First-principles data

SevenNet-0 (machine-learned potential) gives LiCuSc<sub>2</sub>S<sub>4</sub> [No. 121] (fixed LiCuSc<sub>2</sub>Se<sub>4</sub> cell) (remark: without LO-TO splitting) a highest Γ-point phonon frequency of 288 cm⁻¹.
r²SCAN gives CrMo<sub>3</sub>Ru<sub>2</sub> [No. 166] (remark: without LO-TO splitting) a highest Γ-point phonon frequency of 386 cm⁻¹.
HSE06 predicts that B2 TiRu [Pm-3m] (+2.25% shear strain between [001] and [110]) (remark: without LO-TO splitting) has a highest Γ-point phonon frequency of 238 cm⁻¹.
HISS predicts that moncheite (PtTe<sub>2</sub>) (remark: without LO-TO splitting) has a highest Γ-point phonon frequency of 186 cm⁻¹.
HSE06 gives CuMgAs [No. 186] (remark: without LO-TO splitting) a highest Γ-point phonon frequency of 317 cm⁻¹.
PBEsol predicts that Li2HfO3 [Cmmm] (remark: without LO-TO splitting) has a highest Γ-point phonon frequency of 641 cm⁻¹.
PET-OMAD-S (machine-learned potential) predicts that SnSi<sub>5</sub> [No. 44] (remark: without LO-TO splitting) has a highest Γ-point phonon frequency of 487 cm⁻¹.
PBE0 predicts that ordered Mg<sub>0.25</sub>Cd<sub>0.25</sub>Hg<sub>0.5</sub>Se [No. 121] (-0.8% [100] uniaxial strain) (remark: without LO-TO splitting) has a highest Γ-point phonon frequency of 272 cm⁻¹.
PBEsol gives BeCd<sub>3</sub>S<sub>2</sub>Se<sub>2</sub> [No. 160] (remark: without LO-TO splitting) a highest Γ-point phonon frequency of 587 cm⁻¹.
r2SCAN+D3(BJ) gives ordered W<sub>0.5</sub>Mo<sub>0.5</sub>S<sub>1.5</sub>Se<sub>0.5</sub> [No. 156] (uniaxial ε_[0001] = +3.6%, ε<sub>⊥</sub> = 0) (remark: without LO-TO splitting) a highest Γ-point phonon frequency of 466 cm⁻¹.
MACE-MPA-0+D3(BJ) (machine-learned potential) predicts that Ba<sub>3</sub>Y<sub>4</sub>O<sub>9</sub> [No. 148] (remark: without LO-TO splitting) has a highest Γ-point phonon frequency of 670 cm⁻¹.
PET-MAD-S 1.6+D3(BJ) (machine-learned potential) gives Al2TeS4 [C2/m] (remark: without LO-TO splitting) a highest Γ-point phonon frequency of 541 cm⁻¹.
PBEsol predicts that ordered Cs<sub>0.5</sub>K<sub>0.5</sub>HI<sub>2</sub> [No. 97] (external pressure of 1 GPa) (remark: without LO-TO splitting) has a highest Γ-point phonon frequency of 943 cm⁻¹.
PBEsol predicts that Ta<sub>3</sub>P<sub>5</sub> [No. 63] (+3% biaxial (010) strain at constant perpendicular cell length) (remark: doubtful: this method may have relaxed the cell to another structure than the given one; without LO-TO splitting) has a highest Γ-point phonon frequency of 431 cm⁻¹.
r²SCAN predicts that Cu<sub>3</sub>CdZn<sub>2</sub>S<sub>6</sub> [No. 156] (remark: without LO-TO splitting) has a highest Γ-point phonon frequency of 345 cm⁻¹.
PBEsol predicts that AuGeTe<sub>4</sub> [No. 12] (-2.4% (010) biaxial strain) (remark: without LO-TO splitting) has a highest Γ-point phonon frequency of 167 cm⁻¹.
PBEsol gives NaMgAgF<sub>6</sub> [No. 149] (remark: doubtful: the cells may be in different spin or electronic states, so their differences needn't come from the stated change; without LO-TO splitting) a highest Γ-point phonon frequency of 435 cm⁻¹.
rVV10 gives SiS [Cmc21] (remark: without LO-TO splitting) a highest Γ-point phonon frequency of 568 cm⁻¹.
GFN1-xTB (tight binding) predicts that PtS [P42/mmc] (-2.4% biaxial strain in the (110) plane) (remark: doubtful: it relaxed to a cell whose proportions differ from the given one's by over 8%; without LO-TO splitting) has a highest Γ-point phonon frequency of 390 cm⁻¹.
r²SCAN gives ordered ZnS<sub>0.25</sub>Se<sub>0.5</sub>Te<sub>0.25</sub> [No. 156] (remark: without LO-TO splitting) a highest Γ-point phonon frequency of 316 cm⁻¹.
PET-OMat-S (machine-learned potential) predicts that Ti<sub>4</sub>As<sub>5</sub> [No. 87] (remark: without LO-TO splitting) has a highest Γ-point phonon frequency of 280 cm⁻¹.
r²SCAN predicts that RbAuO<sub>2</sub> [No. 63] (remark: without LO-TO splitting) has a highest Γ-point phonon frequency of 604 cm⁻¹.
PBEsol predicts that Y<sub>2</sub>CSe [No. 194] (remark: without LO-TO splitting) has a highest Γ-point phonon frequency of 519 cm⁻¹.
PBEsol gives YAgSSe [No. 35] (remark: without LO-TO splitting) a highest Γ-point phonon frequency of 298 cm⁻¹.